Relaxed structures from a DFT study of Pt on Si's site in SiGe (F-43m); an ordered alloy

They can include metastable forms, forms that only their symmetry keeps from distorting, and reference structures, such as a clean host or a free molecule. Many lattices were held, and may come from another functional. Learned potentials proposed many of the starting structures, and made any amorphous part.

A supercell with the defect (108 Ge, 1 Pt and 107 Si atoms, charge +2), relaxed in r2SCAN:
216
Lattice="-0.0001 0 -16.6403 16.6402 0 0.0001 0 -16.6402 0" pbc="T T T"
Ge 16.621 -16.619 -16.598
Ge 13.865 -13.865 -16.632
Ge 5.541 -5.541 -16.635
Si 12.477 -15.255 -15.255
Si 9.707 -12.477 -15.253
Si 15.255 -12.477 -15.255
Si 1.386 -9.706 -15.253
Si 6.933 -9.703 -15.253
Si 12.477 -9.707 -15.253
Si 4.156 -6.932 -15.257
Si 9.703 -6.933 -15.254
Si 1.353 -4.157 -15.256
Si 6.932 -4.156 -15.257
Si 4.158 -1.352 -15.256
Si 9.706 -1.386 -15.253
Si 1.416 -15.242 -15.24
Si 6.943 -15.246 -15.245
Si 4.167 -12.471 -15.247
Si 15.246 -6.942 -15.246
Si 12.471 -4.167 -15.247
Si 15.243 -1.415 -15.241
Ge 2.774 -16.637 -13.85
Ge 13.862 -16.629 -13.862
Ge 5.549 -13.864 -13.865
Ge 11.092 -13.864 -13.865
Ge 16.629 -13.862 -13.861
Ge 2.774 -11.089 -13.865
Ge 8.32 -11.09 -13.867
Ge 13.863 -11.092 -13.865
Ge 0.001 -8.323 -13.865
Ge 5.547 -8.317 -13.866
Ge 11.09 -8.32 -13.868
Ge 2.779 -5.542 -13.872
Ge 8.317 -5.548 -13.866
Ge 13.865 -5.549 -13.865
Ge 5.542 -2.779 -13.872
Ge 11.089 -2.774 -13.865
Ge 16.637 -2.774 -13.85
Ge 8.323 -0.001 -13.865
Si 9.706 -15.254 -12.479
Si 15.255 -15.255 -12.475
Si 4.168 -15.246 -12.471
Si 1.396 -12.478 -12.479
Si 6.935 -12.477 -12.479
Si 12.48 -12.48 -12.479
Si 4.16 -9.703 -12.48
Si 9.706 -9.706 -12.48
Si 15.253 -9.706 -12.479
Si 1.381 -6.928 -12.485
Si 6.933 -6.932 -12.481
Si 12.477 -6.934 -12.479
Si 4.156 -4.156 -12.481
Si 9.703 -4.16 -12.48
Si 15.246 -4.168 -12.471
Si 1.386 -1.386 -12.471
Si 6.928 -1.381 -12.485
Si 12.478 -1.396 -12.48
Ge 11.094 -16.636 -11.093
Ge 2.774 -13.866 -11.089
Ge 8.32 -13.864 -11.093
Ge 13.864 -13.864 -11.091
Ge 5.546 -11.09 -11.094
Ge 11.092 -11.092 -11.093
Ge 16.635 -11.094 -11.093
Ge 2.772 -8.316 -11.097
Ge 8.319 -8.319 -11.094
Ge 13.863 -8.32 -11.093
Ge 0.001 -5.549 -11.091
Ge 5.547 -5.548 -11.096
Ge 11.09 -5.546 -11.094
Ge 2.774 -2.774 -11.089
Ge 8.316 -2.773 -11.097
Ge 13.866 -2.774 -11.089
Ge 0 0 -11.088
Ge 5.549 -0.001 -11.091
Si 1.386 -15.251 -9.706
Si 6.934 -15.254 -9.707
Si 12.48 -15.254 -9.705
Si 4.161 -12.477 -9.706
Si 9.707 -12.48 -9.707
Si 15.254 -12.48 -9.705
Si 1.392 -9.705 -9.709
Si 6.934 -9.706 -9.707
Si 12.48 -9.707 -9.707
Si 4.16 -6.933 -9.711
Si 9.706 -6.934 -9.708
Si 15.254 -6.934 -9.707
Si 1.386 -4.161 -9.707
Si 6.933 -4.16 -9.711
Si 12.477 -4.161 -9.706
Si 4.161 -1.386 -9.707
Si 9.705 -1.391 -9.709
Si 15.251 -1.386 -9.706
Ge 8.321 -16.636 -8.319
Ge 0.001 -13.867 -8.32
Ge 5.549 -13.864 -8.322
Ge 11.093 -13.865 -8.32
Ge 2.773 -11.095 -8.318
Ge 8.321 -11.092 -8.322
Ge 13.864 -11.094 -8.32
Ge 5.546 -8.32 -8.324
Ge 11.092 -8.321 -8.322
Ge 16.635 -8.321 -8.319
Ge 2.774 -5.548 -8.324
Ge 8.319 -5.546 -8.324
Ge 13.864 -5.549 -8.322
Ge 0 -2.775 -8.325
Ge 5.548 -2.774 -8.324
Ge 11.095 -2.773 -8.318
Ge 2.775 0 -8.325
Ge 13.867 -0.001 -8.32
Si 4.158 -15.255 -6.936
Si 9.708 -15.254 -6.934
Si 15.249 -15.249 -6.937
Si 1.382 -12.481 -6.933
Si 6.934 -12.48 -6.933
Si 12.479 -12.479 -6.934
Si 4.161 -9.707 -6.936
Si 9.707 -9.707 -6.934
Si 15.254 -9.708 -6.934
Si 1.396 -6.934 -6.935
Si 6.934 -6.934 -6.937
Si 12.48 -6.934 -6.933
Si 4.166 -4.166 -6.942
Si 9.707 -4.161 -6.936
Si 15.255 -4.158 -6.936
Si 1.386 -1.386 -6.942
Si 6.934 -1.396 -6.935
Si 12.481 -1.382 -6.933
Ge 5.552 -16.629 -5.551
Ge 8.32 -8.32 -5.55
Ge 16.629 -5.552 -5.552
Ge 2.774 -2.774 -5.562
Ge 0.001 -0.001 -5.556
Ge 2.781 -13.865 -5.548
Ge 8.323 -13.865 -5.549
Ge 13.866 -13.866 -5.547
Ge 0.001 -11.094 -5.547
Ge 5.549 -11.092 -5.55
Ge 11.093 -11.094 -5.549
Ge 2.774 -8.324 -5.548
Ge 13.864 -8.323 -5.549
Ge 5.549 -5.548 -5.549
Ge 11.092 -5.549 -5.55
Ge 8.324 -2.774 -5.548
Ge 13.865 -2.782 -5.549
Ge 11.094 -0.001 -5.546
Si 1.369 -15.253 -4.16
Si 6.939 -15.255 -4.158
Si 12.476 -15.249 -4.165
Si 4.158 -12.477 -4.158
Si 9.708 -12.48 -4.16
Si 15.249 -12.476 -4.165
Si 1.386 -9.707 -4.162
Si 6.934 -9.706 -4.16
Si 12.48 -9.708 -4.16
Si 4.168 -6.942 -4.167
Si 9.706 -6.934 -4.16
Si 15.255 -6.939 -4.158
Si 1.414 -4.173 -4.171
Si 6.942 -4.168 -4.167
Si 12.477 -4.158 -4.159
Si 4.172 -1.415 -4.169
Si 9.708 -1.386 -4.162
Si 15.253 -1.369 -4.16
Ge 2.815 -16.62 -2.791
Ge 0.001 -13.856 -2.773
Ge 5.552 -13.862 -2.784
Ge 11.094 -13.867 -2.773
Ge 2.775 -11.089 -2.773
Ge 8.321 -11.094 -2.778
Ge 13.867 -11.094 -2.772
Ge 0 -8.325 -2.773
Ge 5.549 -8.323 -2.772
Ge 11.094 -8.321 -2.778
Ge 2.774 -5.562 -2.776
Ge 13.862 -5.552 -2.785
Ge 8.323 -5.549 -2.772
Ge 5.562 -2.774 -2.776
Ge 11.089 -2.775 -2.774
Ge 16.62 -2.816 -2.793
Ge 8.325 0 -2.773
Ge 13.857 -0.001 -2.773
Si 9.708 -15.251 -1.387
Si 15.253 -15.253 -1.405
Si 4.174 -15.242 -1.357
Si 1.386 -12.472 -1.387
Si 6.934 -12.478 -1.377
Si 12.481 -12.48 -1.391
Si 4.161 -9.706 -1.387
Si 9.705 -9.704 -1.382
Si 15.252 -9.707 -1.387
Si 1.386 -6.942 -1.387
Si 6.928 -6.928 -1.392
Si 12.478 -6.934 -1.378
Si 4.156 -4.156 -1.419
Si 9.706 -4.161 -1.387
Si 15.243 -4.173 -1.359
Pt 1.362 -1.363 -1.41
Si 6.942 -1.386 -1.387
Si 12.472 -1.386 -1.387
Ge 5.563 -16.637 0.001
Ge 2.775 -13.85 0.001
Ge 8.324 -13.866 0
Ge 0 -11.089 0.001
Ge 5.548 -11.089 0.001
Ge 11.095 -11.095 0
Ge 2.774 -8.324 0.001
Ge 8.316 -8.316 -0.001
Ge 13.866 -8.324 0
Ge 16.637 -5.563 0.001
Ge 11.089 -5.548 0.001
Ge 2.768 -2.767 -0.005
Ge 8.324 -2.774 0.001
Ge 13.851 -2.774 0.001
Ge 11.089 0 0.001
